Computed values

compound  case  theory  remark  result
amorphous SiO₂ with 4.1 OH/nm²  reaction Mo(CO)6 → Mo(CO)5* + CO at a full inhibitor layer of 1,3-dimethylimidazol-2-ylidene (bound by IMe + H* → C5H9N2*; 0.7 per nm²), supercell area 1.45 nm², p_gas = 10 Pa  transition-state theory on optB88-vdW//r2SCAN+rVV10  not checked against measurements; an unconfirmed saddle; one patch of a glass that a learned potential made; the slab has a lower form; with estimated vibrations  Arrhenius activation energy of the reaction from the adsorbed state (250 °C) 1.02 eV; log10 of the rate constant of the reaction from the adsorbed state in s⁻¹ (250 °C) 2.6; log10 of the reverse rate constant in s⁻¹ (250 °C) 4.7; log10 of the reaction probability per collision (250 °C) -7.8
amorphous Si3N4 with 4.3 NH2 and 4.3 NH per nm²  reaction C5H7O2* + H2 → Hacac + H* at a full inhibitor layer of acetylacetone (enol) (bound by Hacac + NH2* → C5H7O2* + NH3; 3.4 per nm²), 1.16 nm² cell, gas at 10 Pa  transition-state theory on ωB97M-V//r2SCAN+rVV10  r2SCAN+rVV10 missed its lab check on layers' densities and losses; a higher saddle may lie on the way; its edge-sharing tetrahedra may be unusually reactive; one patch of a glass that a learned potential made; the slab has a lower form  Arrhenius activation energy of the reaction from the adsorbed state (250 °C) 2.28 eV; log10 of the rate constant of the reaction from the adsorbed state in s⁻¹ (250 °C) -11.5; log10 of the reverse rate constant in s⁻¹ (250 °C) -6.1; log10 of the reaction probability per collision (250 °C) -24.4
clean tungsten (110) surface  reaction HfCl4 → HfCl3* + Cl* at a full inhibitor layer of N,N-dimethylaniline (bound by PhNMe2 → C8H10N* + ½ H2; 2.0 per nm²), supercell area 1.48 nm², p_gas = 10 Pa  transition-state theory on optB88-vdW//r2SCAN+rVV10  not checked against measurements; with estimated vibrations  Arrhenius activation energy of the reaction from the adsorbed state (250 °C) 0.24 eV; log10 of the rate constant of the reaction from the adsorbed state in s⁻¹ (250 °C) 10.8; log10 of the reverse rate constant in s⁻¹ (250 °C) 12.3; log10 of the forward rate per site in s⁻¹, ignoring the reverse reaction (250 °C) 4.1
bare Ru(0001)  reaction HfCp(NMe2)3 → C11H22HfN3* + H* (by C-H scission; HfCp(NMe2)3 = (cyclopentadienyl)tris(dimethylamido)hafnium) at a full inhibitor layer of methanesulfonic acid (bound by MeSO3H → CH3SO3* + ½ H2; 5.7 per nm²), 1.57 nm² cell, gas at 10 Pa  transition-state theory on r2SCAN+rVV10  not checked against measurements; a higher saddle may lie on the way; an inhibitor lifts off the surface, over an unknown barrier; includes a rearrangement of the surface; the inhibitors move aside, over an unknown barrier; with estimated vibrations  Arrhenius activation energy of the reaction from the adsorbed state (250 °C) 1.22 eV; log10 of the prefactor of the reaction from the adsorbed state in s⁻¹ (250 °C) 8.4; log10 of the rate constant of the reaction from the adsorbed state in s⁻¹ (250 °C) -3.4; log10 of the reaction probability per collision (250 °C) -16.2
TiN (100), bare  reaction Mo(NtBu)2(NMe2)2 → Mo(NtBu)2(NMe2)* + NMe2* (Mo(NtBu)2(NMe2)2 = bis(tert-butylimido)bis(dimethylamido)molybdenum) at a full inhibitor layer of butanethiol (bound by BuSH → C4H9S* + ½ H2; 5.6 per nm²), supercell area 1.78 nm², p_gas = 10 Pa  transition-state theory on r2SCAN+rVV10  not checked against measurements; a surface atom is drawn up, over an unknown barrier; from a constrained structure, not a true saddle; its electronic state is in doubt; the reference layer relaxed to a lower form; with estimated vibrations  Arrhenius activation energy of the reaction from the adsorbed state (250 °C) 5.79 eV; log10 of the prefactor of the reaction from the adsorbed state in s⁻¹ (250 °C) 8.6; log10 of the rate constant of the reaction from the adsorbed state in s⁻¹ (250 °C) -47.3; log10 of the reaction probability per collision (250 °C) -62.4
clean copper (111) surface  reaction MoO2Cl2 → MoO2Cl* + Cl* at a full inhibitor layer of acetylacetone (enol) (bound by Hacac → C5H7O2* + ½ H2; 2.7 per nm²), supercell area 1.48 nm², p_gas = 10 Pa  transition-state theory on rev-vdW-DF2//r2SCAN+rVV10  not checked against measurements; from a constrained structure, not a true saddle; the adsorbed precursor is ionized, so this holds only at about one per cell; the inhibitors move aside, over an unknown barrier; the top may be a constrained point on the way into the layer; with estimated vibrations  Arrhenius activation energy of the reaction from the adsorbed state (400 °C) 0.18 eV; log10 of the rate constant of the reaction from the adsorbed state in s⁻¹ (400 °C) 10.8; log10 of the forward rate per site in s⁻¹, ignoring the reverse reaction (400 °C) 1.7
amorphous Al₂O₃ with 7.2 OH/nm²  reaction O-H* + Mo(PhEt)2 → O-Mo(PhEt)(PhEt·H)* (Mo(PhEt)2 = bis(ethylbenzene)molybdenum) at a full inhibitor layer of (dimethylamino)trimethylsilane (bound by SiMe3(NMe2) + H* → SiC3H9* + C2H7N; 2.7 per nm²), supercell area 1.11 nm², p_gas = 10 Pa  transition-state theory on HSE06-D3(BJ)//r2SCAN+rVV10  not checked against measurements; a spectator ligand has slipped on or left its metal; crowded by its periodic images; one patch of a glass that a learned potential made; the slab has a lower form; with estimated vibrations  Arrhenius activation energy of the reaction from the adsorbed state (250 °C) 4.42 eV; log10 of the rate constant of the reaction from the adsorbed state in s⁻¹ (250 °C) -30.4; log10 of the forward rate per site in s⁻¹, ignoring the reverse reaction (250 °C) -36.9
amorphous HfO₂ with 6.7 OH/nm²  reaction [C4H10O3P]H* + Hf(NEtMe)4 → [C4H10O3P]Hf(NEtMe)3* + HNEtMe (Hf(NEtMe)4 = tetrakis(ethylmethylamido)hafnium) at a full inhibitor layer of butylphosphonic acid (bound by BuPO3H2 + OH* → PC4H10O3* + H2O; 3.3 per nm²), supercell area 1.19 nm², p_gas = 10 Pa  transition-state theory on r2SCAN+rVV10  not checked against measurements; from a constrained structure, not a true saddle; one patch of a glass that a learned potential made; with estimated vibrations  Arrhenius activation energy of the reaction from the adsorbed state (250 °C) 0.49 eV; log10 of the prefactor of the reaction from the adsorbed state in s⁻¹ (250 °C) 9.4; log10 of the rate constant of the reaction from the adsorbed state in s⁻¹ (250 °C) 4.6; log10 of the reverse rate constant in s⁻¹ (250 °C) 1.6; log10 of the reaction probability per collision (250 °C) -9.2
bare Mo(110)  reaction Mo(cht)(CO)3 → Mo(cht)(CO)3* (between the inhibitors; Mo(cht)(CO)3 = tricarbonyl(cycloheptatriene)molybdenum) at a full inhibitor layer of (dimethylamino)trimethylsilane (bound by SiMe3(NMe2) → SiC5H14N* + ½ H2; 2.0 per nm²), 1.54 nm² cell, gas at 10 Pa  transition-state theory on rev-vdW-DF2//r2SCAN+rVV10  not checked against measurements; from a constrained structure, not a true saddle; the inhibitors move aside, over an unknown barrier; the top may be a constrained point on the way into the layer; with estimated vibrations  Arrhenius activation energy of the reaction from the adsorbed state (250 °C) 0.44 eV; log10 of the rate constant of the reaction from the adsorbed state in s⁻¹ (250 °C) 5.8; log10 of the reverse rate constant in s⁻¹ (250 °C) -27.7; log10 of the reaction probability per collision (250 °C) -8.4